{"formula": "vitreous As2Se3", "case": "reaction Se-Se + H2 → Se-H + H-Se of one molecule with one Se-Se bond, d(Se–Se) = 2.36 Å for a single typical bond, attacked Se: 1 Se, 1 As, leaving Se: 1 Se, 1 As, 108° to the bond", "xc": "r2SCAN+rVV10", "remark": "not checked against measurements; a learned potential made the glass", "pre-reactive complex energy relative to the separated reactants (free molecule and empty glass) [eV]": 0.55}
{"formula": "amorphous sp² network of BN", "case": "reaction B-N + HCl → B-Cl + H-N of one molecule with one B-N bond, single typical site: bond length 1.44 Å, B under attack with 3 N neighbors, departing N with 3 B neighbors and angles to the bond of 110° and 119°", "xc": "r2SCAN+rVV10", "remark": "not checked against measurements; the glass is a bond-switching model", "pre-reactive complex energy relative to the separated reactants (free molecule and empty glass) [eV]": 0.28}
{"formula": "vitreous Hf2Si2O5N2", "case": "reaction Hf-N + H2 → Hf-H + H-N of one molecule with one Hf-N bond, one bond picked for low TS energy, r = 2.05 Å, attacked Hf coordination: 4 O + 1 N, leaving N coordination: 1 Si + 2 Hf (99°, 122° to the bond)", "xc": "r2SCAN+rVV10", "remark": "not checked against measurements; a learned potential made the glass; the search is unsure in glasses with a metal", "pre-reactive complex energy relative to the separated reactants (free molecule and empty glass) [eV]": 0.43}
{"formula": "vitreous GeSe", "case": "reaction Ge-Se + CH3OH → Ge-OCH3 + H-Se of one molecule with one Ge-Se bond, at one 2.41 Å bond picked for a low transition state and for a low product, with the attacked Ge bonded to 1 Se and 3 Ge, and the leaving Se to 2 Ge at an angle of 113° to the bond", "xc": "r2SCAN+rVV10", "remark": "not checked against measurements; a learned potential made the glass", "pre-reactive complex energy relative to the separated reactants (free molecule and empty glass) [eV]": -0.77}
{"formula": "organosilicate glass (SiCOH) with CH3/Si = 1/3 (Si30C10O55H30 model)", "case": "reaction Si-CH3 + CH3OH → Si-OCH3 + CH4 of one molecule with one Si-CH3 bond, at a typical Si–C linkage of 1.84 Å, target Si bonded to 3 O and 1 C, leaving C to 3 H and 1 Si, with Si–C–X angles of 109°, 111° and 112°", "xc": "rev-vdW-DF2 on r2SCAN+rVV10 geometries", "remark": "not checked against measurements; the glass is a bond-switching model", "pre-reactive complex energy relative to the separated reactants (free molecule and empty glass) [eV]": -0.31}
{"formula": "hydrogenated amorphous silicon carbonitride (SiCN:H) with 21% H (modelled as Si46N32C26H28)", "case": "reaction Si-N + HCl → Si-Cl + H-N of one molecule with one Si-N bond, at one 1.73 Å bond picked as typical, with the attacked Si bonded to 2 N and 2 C, and the leaving N to 3 Si at angles of 121° and 122° to the bond", "xc": "r2SCAN+rVV10", "remark": "not checked against measurements; the glass is a bond-switching model; this glass's gap and easiest reactions may be those of defects", "pre-reactive complex energy relative to the separated reactants (free molecule and empty glass) [eV]": 0.98}
{"formula": "borophosphosilicate glass with three B and two P to 14 Si (modelled as Si28B6P4O75)", "case": "reaction P-O + H2S → P-SH + H-O of one molecule with one P-O bond, at one 1.57 Å bond picked as typical, with the attacked P bonded to 4 O, and the leaving O to 1 P and 1 Si at an angle of 123° to the bond", "xc": "PBE0-D3(BJ) on r2SCAN+rVV10 geometries", "remark": "not checked against measurements; the glass is a bond-switching model", "pre-reactive complex energy relative to the separated reactants (free molecule and empty glass) [eV]": -0.32}
{"formula": "amorphous Al2SiO5", "case": "reaction Si-O + H2 → Si-H + H-O of one molecule with one Si-O bond, at one 1.61 Å bond picked for a low product, with the attacked Si bonded to 4 O, and the leaving O to 1 Si and 1 Al at an angle of 113° to the bond", "xc": "rev-vdW-DF2 on r2SCAN+rVV10 geometries", "remark": "not checked against measurements; a learned potential made the glass; other bonds change too; the search is unsure in glasses with a metal", "pre-reactive complex energy relative to the separated reactants (free molecule and empty glass) [eV]": -0.16}
{"formula": "amorphous Zn2SiO4", "case": "reaction Si-O + NH3 → Si-NH2 + H-O of one molecule with one Si-O bond, at one 1.63 Å bond picked for a low transition state, with the attacked Si bonded to 4 O, and the leaving O to 1 Si and 2 Zn at angles of 112° and 141° to the bond", "xc": "r2SCAN on r2SCAN+rVV10 geometries", "remark": "not checked against measurements; a learned potential made the glass; other bonds change too; the search is unsure in glasses with a metal; includes a lasting rearrangement of the glass", "pre-reactive complex energy relative to the separated reactants (free molecule and empty glass) [eV]": -0.59}
{"formula": "amorphous carbon-doped silicon oxide (SiCOH) with a methyl/Si molar ratio of unity (represented by Si22C22O33H66)", "case": "reaction Si-O + CH3OH → Si-OCH3 + H-O of one molecule with one Si-O bond, attack at the Si of one SiO3C1 unit, 1.62 Å bond taken as typical, leaving O shared by 2 Si with a bridging angle of 132°", "xc": "PBE0-D3(BJ) on r2SCAN+rVV10 geometries", "remark": "not checked against measurements; the glass is a bond-switching model", "pre-reactive complex energy relative to the separated reactants (free molecule and empty glass) [eV]": -0.49}
{"formula": "amorphous SiOCN network in which 11% of the atoms are hydrogen (simulation cell Si40O40N18C10H14)", "case": "reaction Si-C + H2S → Si-SH + H-C of one molecule with one Si-C bond, for one 1.88 Å bond taken as typical, with C (coordinated to 2 H and 2 Si, at 106°, 106° and 129° to the bond) displaced from the attacked Si (coordinated to 2 O, 1 N and 1 C)", "xc": "r2SCAN+rVV10", "remark": "not checked against measurements; the glass is a bond-switching model", "pre-reactive complex energy relative to the separated reactants (free molecule and empty glass) [eV]": 0.43}
{"formula": "hydrogenated amorphous silicon (a-Si:H) containing 10% hydrogen (H12Si108 supercell)", "case": "reaction Si-Si + HBr → Si-Br + H-Si of one molecule with one Si-Si bond, d(Si–Si) = 2.29 Å for a single typical bond, attacked Si: 1 H, 3 Si, leaving Si: 4 Si at 103/113/123° to the bond", "xc": "r2SCAN+rVV10", "remark": "not checked against measurements; a learned potential made the glass; some cells of the glass have a lower form", "pre-reactive complex energy relative to the separated reactants (free molecule and empty glass) [eV]": 1.15}
{"formula": "silicon-rich hydrogenated amorphous silicon nitride (SiN:H) with 13% H (modelled as Si52N56H16)", "case": "reaction Si-H + HCl → Si-Cl + H2 of one molecule with one Si-H bond, at one 1.5 Å bond picked for a low transition state and for a low product, with the attacked Si bonded to 1 H, 2 N and 1 Si, and the leaving H to 1 Si", "xc": "r2SCAN+rVV10", "remark": "not checked against measurements; the glass is a bond-switching model", "pre-reactive complex energy relative to the separated reactants (free molecule and empty glass) [eV]": -0.38}
{"formula": "vitreous GeO2", "case": "reaction Ge-O + HBr → Ge-Br + H-O of one molecule with one Ge-O bond, a single typical 1.74 Å bond between the attacked Ge (bound to 4 O) and the leaving O (bound to 2 Ge, bond angle 127°)", "xc": "r2SCAN+rVV10", "remark": "not checked against measurements; a learned potential made the glass", "pre-reactive complex energy relative to the separated reactants (free molecule and empty glass) [eV]": -0.47}
{"formula": "low-density a-SiO2", "case": "reaction Si-O + H2 → Si-H + H-O of one molecule with one Si-O bond, a single typical 1.61 Å bond between the attacked Si (bound to 4 O) and the leaving O (bound to 2 Si, bond angle 146°)", "xc": "PBE0-D3(BJ) on r2SCAN+rVV10 geometries", "remark": "not checked against measurements; the glass is a bond-switching model", "pre-reactive complex energy relative to the separated reactants (free molecule and empty glass) [eV]": -0.11}
{"formula": "vitreous GeSe2", "case": "reaction Se-Se + H2 → Se-H + H-Se of one molecule with one Se-Se bond, d(Se–Se) = 2.34 Å for a single typical bond, attacked Se: 1 Se, 1 Ge, leaving Se: 1 Se, 1 Ge, 102° to the bond", "xc": "r2SCAN+rVV10", "remark": "not checked against measurements; a learned potential made the glass", "pre-reactive complex energy relative to the separated reactants (free molecule and empty glass) [eV]": 0.12}
{"formula": "phosphosilicate glass (P/Si molar ratio 0.125, simulated as Si32P4O74)", "case": "reaction P=O + HCl → P(Cl)-OH of one molecule with one P=O bond, at a 1.45 Å bond chosen as representative, where the P under attack has four O neighbors at 1.45, 1.57, 1.58 and 1.58 Å and the O of the double bond is bonded to 1 P", "xc": "PBE0-D3(BJ) on r2SCAN+rVV10 geometries", "remark": "not checked against measurements; the glass is a bond-switching model", "pre-reactive complex energy relative to the separated reactants (free molecule and empty glass) [eV]": -0.16}
{"formula": "SiCO glass without hydrogen (carbon content 9 at.%, represented by Si42C10O64)", "case": "reaction Si-O + CH3OH → Si-OCH3 + H-O of one molecule with one Si-O bond, attack at the Si of one SiO3C1 unit, 1.66 Å bond taken as typical, leaving O shared by 2 Si with a bridging angle of 129°", "xc": "r2SCAN on r2SCAN+rVV10 geometries", "remark": "not checked against measurements; the glass is a bond-switching model", "pre-reactive complex energy relative to the separated reactants (free molecule and empty glass) [eV]": -0.27}
{"formula": "amorphous WO3", "case": "reaction W-O + H2S → W-SH + H-O of one molecule with one W-O bond, at one 1.7 Å bond picked for a low transition state, with the attacked W bonded to 4 O, and the leaving O to 1 W", "xc": "PBE0-D3(BJ) on r2SCAN+rVV10 geometries", "remark": "not checked against measurements; a learned potential made the glass; other bonds change too; its cells are open ones, with large voids; the search is unsure in glasses with a metal", "pre-reactive complex energy relative to the separated reactants (free molecule and empty glass) [eV]": -0.77}
{"formula": "borosilicate glass with four B to 15 Si (modelled as Si30B8O72)", "case": "reaction Si-O + HCl → Si-Cl + H-O of one molecule with one Si-O bond, at one 1.62 Å bond picked for a low transition state, with the attacked Si bonded to 4 O, and the leaving O to 1 B and 1 Si at an angle of 136° to the bond", "xc": "PBE0-D3(BJ) on r2SCAN+rVV10 geometries", "remark": "not checked against measurements; the glass is a bond-switching model", "pre-reactive complex energy relative to the separated reactants (free molecule and empty glass) [eV]": -0.29}
{"formula": "a-SiOₓ (x = 1.75, Si40O70 model)", "case": "reaction Si-O + H2 → Si-H + H-O of one molecule with one Si-O bond, single 1.65 Å Si-O bond singled out for a low TS, attacked Si center bearing 3 O and 1 Si, outgoing O attached to 2 Si with its other bond 135° from the one that breaks", "xc": "rev-vdW-DF2 on r2SCAN+rVV10 geometries", "remark": "not checked against measurements; the glass is a bond-switching model", "pre-reactive complex energy relative to the separated reactants (free molecule and empty glass) [eV]": -0.11}
{"formula": "vitreous HfAl2O5", "case": "reaction Al-O + H2 → Al-H + H-O of one molecule with one Al-O bond, for one 1.66 Å Al–O bond chosen for its low-energy transition state, attacked Al coordinated by 4 O, leaving O by 2 Al, Al–O–Al angle 139°", "xc": "r2SCAN+rVV10", "remark": "not checked against measurements; a learned potential made the glass; other bonds change too; the search is unsure in glasses with a metal", "pre-reactive complex energy relative to the separated reactants (free molecule and empty glass) [eV]": 0.52}